Simulation summary

Experimentally, unstrained AgGaP2Se6 (β, trigonal) has a band gap of 1.91 eV. HSE06+D3 gives AgGaP₂Se₆ (P3̄1c) (-0.5% biaxial strain parallel to (0001)) a computed band gap of 1.51 eV. RPA@r2SCAN predicts that Hf₂MgN (R3m) has an energy relative to the R-3m structure of 8.72 meV/atom. r2SCAN+rVV10 predicts that Al₄BInP₆ (Cm) (remark: doubtful: it includes the strain energy of another functional's geometry) has a formation energy of -0.46 eV per atom. r2SCAN gives O₃PdSr (P6₃/mmc) a hole mass (harmonic mean over directions) of 2.143 m_e. r2SCAN gives Ag₂CoW (Cmcm) (remark: doubtful: it includes the strain energy of another functional's geometry) a formation energy of 0.75 eV per atom. HSE06 predicts that Ag₂F₁₄ZnZr₂ (C2/m) has a computed smallest direct gap of 1.381 eV. PBEsol gives Bi₃Ga₄Sb (I4mm) a bulk modulus of 45 GPa. r2SCAN predicts that inverse perovskite GeOSr₃ (Pnma) (-2.4% uniaxial strain parallel to [010]) has a longest distance from Sr to its first shell of neighbours of 2.580 Å and a mean transverse strain of 0.502 %. PBEsol predicts that MoGa (I41/amd) has a density of states within about 0.4 eV of the Fermi level of 0.715 states/eV per atom. r2SCAN predicts that Ca₄SeSr₂Te₅ (C2/m) (-1% uniaxial strain parallel to [010]) has a computed smallest direct gap of 2.661 eV. HSEsol gives OS₂Sc₂ (P4/nmm) (+2.4% biaxial strain parallel to (001)) a computed band gap of 0.71 eV. SevenNet-0+D3(BJ) (machine-learned potential) predicts that Ga₆InSb₇ (R3) has a formation energy of -0.08 eV per atom.